DFT results

interface of GaAs$_{1-x}$P$_x$ (x = 0.0625) with GaAs on a (001) GaAs substrate | HSE06 + SOC | electron barrier from the first layer into the second: -0.0267 eV | hole barrier from the first layer into the second: -0.0234 eV | calculated first layer's gap: 1.35 eV | calculated second layer's gap: 1.30 eV
interface of In$_{0.4375}$Ga$_{0.5625}$As$_{0.375}$Sb$_{0.625}$ with In$_{0.1875}$Al$_{0.8125}$As$_{0.9375}$Sb$_{0.0625}$ on a (001) In$_{0.625}$Al$_{0.375}$As substrate | HSE06 + SOC | electron barrier from the first layer into the second: 0.414 eV | hole barrier from the first layer into the second: 0.850 eV | calculated first layer's gap: 0.328 eV | calculated second layer's gap: 1.59 eV
interface of In$_{0.8125}$Ga$_{0.1875}$As$_{0.5625}$P$_{0.4375}$ with In$_x$Al$_{1-x}$As (x = 0.5) on a (001) InP substrate | HSE06 + SOC | electron barrier from the first layer into the second: 0.420 eV | hole barrier from the first layer into the second: 0.129 eV | calculated first layer's gap: 0.880 eV | calculated second layer's gap: 1.43 eV
interface of Si$_{1-x}$Ge$_x$ (x = 0.3125) with Si on a (110) Si substrate | HSE06 + SOC | electron barrier from the first layer into the second: -0.0657 eV | hole barrier from the first layer into the second: 0.341 eV | calculated first layer's gap: 0.848 eV | calculated second layer's gap: 1.12 eV
In0.875Ga0.125As/Al0.6875Ga0.3125As0.25Sb0.75 on In0.375Al0.625As(001) | HSE06 + SOC | electron barrier from the first layer into the second: 1.04 eV | hole barrier from the first layer into the second: -0.303 eV | calculated first layer's gap: 0.376 eV | calculated second layer's gap: 1.11 eV
In0.25Ga0.75As/AlAs0.8125Sb0.1875 on In0.25Ga0.75As(001) | HSE06 + SOC | electron barrier from the first layer into the second: 0.488 eV | hole barrier from the first layer into the second: 0.277 eV | calculated first layer's gap: 0.883 eV | calculated second layer's gap: 1.65 eV
GaAs0.3125Sb0.6875/AlSb on GaAs0.3125Sb0.6875(001) | HSE06 + SOC | electron barrier from the first layer into the second: 0.429 eV | hole barrier from the first layer into the second: 0.185 eV | calculated first layer's gap: 0.605 eV | calculated second layer's gap: 1.22 eV
interface of Si$_{1-x}$Ge$_x$ (x = 0.90625) with Si$_{1-x}$Ge$_x$ (x = 0.59375) on a (001) Si$_{0.375}$Ge$_{0.625}$ substrate | HSE06 + SOC | electron barrier from the first layer into the second: -0.185 eV | hole barrier from the first layer into the second: 0.315 eV | calculated first layer's gap: 0.802 eV | calculated second layer's gap: 0.931 eV
interface of In$_{0.5625}$Al$_{0.0625}$Ga$_{0.375}$As with In$_{0.4375}$Al$_{0.5625}$As$_{0.1875}$P$_{0.8125}$ on a (001) InP substrate | HSE06 + SOC | electron barrier from the first layer into the second: 0.601 eV | hole barrier from the first layer into the second: 0.455 eV | calculated first layer's gap: 0.691 eV | calculated second layer's gap: 1.75 eV
interface of In$_x$Ga$_{1-x}$As (x = 0.875) with Al$_{0.625}$Ga$_{0.375}$As$_{0.625}$Sb$_{0.375}$ on a (001) In$_{0.375}$Al$_{0.625}$As substrate | HSE06 + SOC | electron barrier from the first layer into the second: 1.11 eV | hole barrier from the first layer into the second: 0.114 eV | calculated first layer's gap: 0.376 eV | calculated second layer's gap: 1.60 eV
interface of β-Al$_x$In$_{1-x}$GaO$_3$ (x = 0.75) with β-(Al$_x$Ga$_{1-x}$)$_2$O$_3$ (x = 0.75) on a (001) β-Al$_{1.25}$In$_{0.25}$Ga$_{0.5}$O$_3$ substrate | a dielectric-dependent hybrid + SOC | electron barrier from the first layer into the second: 0.903 eV | calculated first layer's gap: 5.58 eV | calculated second layer's gap: 6.75 eV
Al0.125Ga0.875N/In0.375Ga0.625N on In0.125Ga0.875N(0001) | HSE06 + SOC | electron barrier from the first layer into the second: -1.02 eV | calculated first layer's gap: 3.25 eV | calculated second layer's gap: 1.87 eV
interface of β-Al$_{0.5}$In$_{0.25}$Ga$_{1.25}$O$_3$ with β-AlIn$_x$Ga$_{1-x}$O$_3$ (x = 0.5) on a (−201) β-AlIn$_{0.5}$Ga$_{0.5}$O$_3$ substrate | a dielectric-dependent hybrid + SOC | electron barrier from the first layer into the second: 0.0956 eV | calculated first layer's gap: 5.06 eV | calculated second layer's gap: 5.14 eV
interface of Hg$_x$Zn$_{1-x}$Te (x = 0.6875) with Hg$_{0.375}$Cd$_{0.625}$S$_{0.25}$Te$_{0.75}$ on a (001) CdTe substrate | HSE06 + SOC | electron barrier from the first layer into the second: 0.0959 eV | hole barrier from the first layer into the second: 0.223 eV | calculated first layer's gap: 0.176 eV | calculated second layer's gap: 0.495 eV
interface of In$_x$Ga$_{1-x}$As (x = 0.5625) with In$_{0.625}$Al$_{0.375}$As$_{0.5}$P$_{0.5}$ on a (001) InP substrate | HSE06 + SOC | electron barrier from the first layer into the second: 0.584 eV | hole barrier from the first layer into the second: 0.396 eV | calculated first layer's gap: 0.601 eV | calculated second layer's gap: 1.58 eV
interface of ZnSe$_{1-x}$Te$_x$ (x = 0.75) with Hg$_{0.1875}$Cd$_{0.5}$Mg$_{0.3125}$S$_{0.5}$Se$_{0.5}$ on a (001) InP substrate | HSE06 + SOC | electron barrier from the first layer into the second: -1.09 eV | hole barrier from the first layer into the second: 1.08 eV | calculated first layer's gap: 1.86 eV | calculated second layer's gap: 1.86 eV
interface of GaAs$_{1-x}$Sb$_x$ (x = 0.9375) with In$_{0.1875}$Al$_{0.8125}$As$_{0.75}$Sb$_{0.25}$ on a (001) AlAs$_{0.375}$Sb$_{0.625}$ substrate | HSE06 + SOC | electron barrier from the first layer into the second: 0.103 eV | hole barrier from the first layer into the second: 0.781 eV | calculated first layer's gap: 0.638 eV | calculated second layer's gap: 1.52 eV
interface of In$_{0.0625}$Ga$_{0.9375}$As$_{0.6875}$P$_{0.3125}$ with In$_x$Al$_{1-x}$P (x = 0.0625) on a (001) GaAs substrate | HSE06 + SOC | electron barrier from the first layer into the second: -0.323 eV | hole barrier from the first layer into the second: 0.768 eV | calculated first layer's gap: 1.47 eV | calculated second layer's gap: 1.92 eV
interface of AgTaO$_3$ with LaAl$_x$Sc$_{1-x}$O$_3$ (x = 0.25) on a (001) LaAl$_{0.25}$Sc$_{0.75}$O$_3$ substrate | a dielectric-dependent hybrid + SOC (remark: this method failed a lab check: barrier for electrons) | electron barrier from the first layer into the second: 2.44 eV
interface of In$_{0.125}$Ga$_{0.875}$As$_{0.8125}$P$_{0.1875}$ with In$_x$Al$_{1-x}$P (x = 0.25) on a (001) In$_{0.25}$Al$_{0.75}$P substrate | HSE06 + SOC | electron barrier from the first layer into the second: -0.0912 eV | hole barrier from the first layer into the second: 0.925 eV | calculated first layer's gap: 1.36 eV | calculated second layer's gap: 2.20 eV
interface of In$_{0.5}$Al$_{0.1875}$Ga$_{0.3125}$As with In$_{0.25}$Ga$_{0.75}$As$_{0.25}$Sb$_{0.75}$ on a (001) InP substrate | HSE06 + SOC | electron barrier from the first layer into the second: 0.299 eV | hole barrier from the first layer into the second: -0.827 eV | calculated first layer's gap: 0.931 eV | calculated second layer's gap: 0.403 eV
interface of In$_x$Ga$_{1-x}$P (x = 0.1875) with ZnS$_{1-x}$Te$_x$ (x = 0.1875) on a (110) In$_{0.125}$Ga$_{0.875}$P substrate | HSE06 + SOC (remark: this method failed a lab check: barrier for electrons) | electron barrier from the first layer into the second: -0.0644 eV
In0.8125Ga0.1875As/In0.5625Ga0.4375As on In0.5625Ga0.4375As(001) | HSE06 + SOC | electron barrier from the first layer into the second: 0.0974 eV | hole barrier from the first layer into the second: 0.0757 eV | calculated first layer's gap: 0.423 eV | calculated second layer's gap: 0.596 eV
In0.875Ga0.125As/AlAs0.5625Sb0.4375 on In0.375Al0.625As(001) | HSE06 + SOC | electron barrier from the first layer into the second: 0.958 eV | hole barrier from the first layer into the second: 0.172 eV | calculated first layer's gap: 0.376 eV | calculated second layer's gap: 1.51 eV